gaseous InH(OiPr), name: hydrido(isopropoxo)indium by B2GP-PLYP-D3(BJ)//ωB97X-D3(BJ) (remark: not checked against measurements) -> vertical ionization energy 7.62 eV, adiabatic ionization energy 6.69 eV, vertical electron affinity 1.28 eV, adiabatic electron affinity 1.84 eV, anion vertical detachment energy 2.19 eV
gaseous SbCl3(PH3), name: trichloro(phosphine)antimony by CCSD(T)//ωB97X-D3(BJ) (remark: not checked against measurements) -> vertical ionization energy 9.86 eV, vertical electron affinity 0.32 eV, adiabatic electron affinity (the anion is in loosely held pieces) 1.80 eV, anion vertical detachment energy (the anion is in loosely held pieces) 3.65 eV
gaseous ZnH, name: zinc monohydride by B2GP-PLYP-D3(BJ)//ωB97X-D3(BJ) (remark: not checked against measurements) -> vertical ionization energy 7.91 eV, adiabatic ionization energy 7.87 eV, vertical electron affinity 0.63 eV, adiabatic electron affinity 0.72 eV, anion vertical detachment energy 0.83 eV
gaseous IrH2Cl, name: chlorodihydridoiridium by ωB97M-V//ωB97X-D3(BJ) (remark: not checked against measurements) -> vertical ionization energy 9.20 eV, adiabatic ionization energy 9.11 eV, vertical electron affinity 1.29 eV, adiabatic electron affinity 2.56 eV, anion vertical detachment energy 2.85 eV
gaseous TiCl4(CO), name: carbonyltetrachlorotitanium by r2SCAN-D4//ωB97X-D3(BJ) (remark: not checked against measurements) -> vertical ionization energy 10.83 eV, adiabatic ionization energy 10.22 eV, vertical electron affinity 1.98 eV, adiabatic electron affinity 2.69 eV, anion vertical detachment energy 2.95 eV
gaseous Si(O)H(OH), name: hydrido(hydroxo)oxosilicon by ωB97M-V//ωB97X-D3(BJ) (remark: not checked against measurements) -> vertical ionization energy 10.98 eV, adiabatic ionization energy 10.45 eV, adiabatic electron affinity 0.46 eV, anion vertical detachment energy 1.53 eV
gaseous GeCl(NH2), name: amidochlorogermanium by CCSD(T)//ωB97X-D3(BJ) (remark: not checked against measurements) -> vertical ionization energy 10.02 eV, adiabatic ionization energy 9.55 eV, vertical electron affinity 0.08 eV, adiabatic electron affinity 0.51 eV, anion vertical detachment energy 1.34 eV
gaseous GaH(NH2)2, name: diamidohydridogallium by CCSD(T)//ωB97X-D3(BJ) -> vertical ionization energy 9.21 eV
gaseous AgCl(CNMe), name: chloro(methyl isocyanide)silver by PBE0-D3(BJ)//ωB97X-D3(BJ) (remark: not checked against measurements) -> vertical ionization energy 9.08 eV, adiabatic ionization energy 9.06 eV, adiabatic electron affinity 0.70 eV, anion vertical detachment energy 1.83 eV
gaseous S2F2, name: disulfur difluoride by CCSD(T)//ωB97X-D3(BJ) -> vertical ionization energy 10.97 eV, adiabatic ionization energy 10.30 eV, adiabatic electron affinity 1.32 eV
gaseous SiFCl2, name: dichlorofluorosilyl radical by CCSD(T)//ωB97X-D3(BJ) (remark: not checked against measurements) -> vertical ionization energy 9.51 eV, vertical electron affinity 1.81 eV, anion vertical detachment energy 3.70 eV
gaseous RuF(NH2), name: amidofluororuthenium by ωB97M-V//ωB97X-D3(BJ) (remark: not checked against measurements; spin-contaminated) -> vertical ionization energy 8.87 eV
gaseous CoCl(OH), name: chloro(hydroxo)cobalt by r2SCAN-D4//ωB97X-D3(BJ) (remark: not checked against measurements) -> vertical ionization energy 9.58 eV, adiabatic ionization energy 9.45 eV, vertical electron affinity 1.73 eV, adiabatic electron affinity 1.91 eV, anion vertical detachment energy 2.15 eV
gaseous PbI4, name: lead tetraiodide by ωB97M-V//ωB97X-D3(BJ) (remark: not checked against measurements) -> vertical ionization energy 9.57 eV, adiabatic ionization energy 9.07 eV, adiabatic electron affinity 3.61 eV
gaseous Ti(SH)2, name: bis(sulfanyl)titanium by r2SCAN-D4//ωB97X-D3(BJ) (remark: not checked against measurements) -> vertical ionization energy 7.58 eV, adiabatic ionization energy 7.37 eV, vertical electron affinity 1.03 eV
gaseous Y(SH), name: (sulfanyl)yttrium by B2GP-PLYP-D3(BJ)//ωB97X-D3(BJ) (remark: not checked against measurements) -> vertical ionization energy 6.34 eV, adiabatic ionization energy 6.33 eV, vertical electron affinity 0.40 eV
gaseous GaH(OMe), name: hydrido(methoxo)gallium by PBE0-D3(BJ)//ωB97X-D3(BJ) (remark: not checked against measurements) -> vertical ionization energy 8.13 eV, adiabatic ionization energy 7.12 eV, vertical electron affinity 0.97 eV, adiabatic electron affinity 1.45 eV, anion vertical detachment energy 1.81 eV
gaseous SiCl2(OtBu), name: (tert-butoxo)dichlorosilicon by PBE0-D3(BJ)//ωB97X-D3(BJ) (remark: not checked against measurements) -> vertical ionization energy 8.34 eV, adiabatic ionization energy 7.02 eV, vertical electron affinity 1.20 eV, adiabatic electron affinity 2.30 eV, anion vertical detachment energy 3.26 eV
gaseous SiMe2(NEt2), name: (diethylamido)dimethylsilicon by B2GP-PLYP-D3(BJ)//ωB97X-D3(BJ) (remark: not checked against measurements) -> vertical ionization energy 6.23 eV, adiabatic ionization energy 5.24 eV, vertical electron affinity 0.09 eV, adiabatic electron affinity 0.78 eV, anion vertical detachment energy 1.53 eV
gaseous SbBr, name: antimony monobromide by r2SCAN-D4//ωB97X-D3(BJ) (remark: not checked against measurements) -> vertical ionization energy 8.34 eV, adiabatic ionization energy 8.30 eV, vertical electron affinity 1.37 eV, adiabatic electron affinity 1.51 eV, anion vertical detachment energy 1.56 eV
gaseous Nb(NH2)4, name: tetraamidoniobium by B2GP-PLYP-D3(BJ)//ωB97X-D3(BJ) (remark: not checked against measurements) -> vertical ionization energy 6.19 eV, adiabatic ionization energy 5.56 eV
gaseous Fe(CO)4(PH3), name: tetracarbonyl(phosphine)iron by ωB97M-V//ωB97X-D3(BJ) (remark: not checked against measurements; the double hybrid and the other functionals disagree) -> vertical ionization energy 7.74 eV, adiabatic ionization energy 6.77 eV, adiabatic electron affinity (the anion is in loosely held pieces) 0.93 eV
gaseous Fe(CO)3(N2), name: tricarbonyl(dinitrogen)iron by PBE0-D3(BJ)//ωB97X-D3(BJ) (remark: not checked against measurements) -> vertical ionization energy 7.78 eV, vertical electron affinity 1.30 eV, adiabatic electron affinity 1.83 eV, anion vertical detachment energy 2.23 eV
gaseous Ag(Me-amd), name: (N,N'-dimethylacetamidinato)silver by ωB97M-V//ωB97X-D3(BJ) (remark: not checked against measurements) -> vertical ionization energy 6.78 eV, adiabatic ionization energy 6.59 eV, vertical electron affinity 0.44 eV, adiabatic electron affinity (the anion is rearranged) 0.83 eV, anion vertical detachment energy (the anion is rearranged) 1.46 eV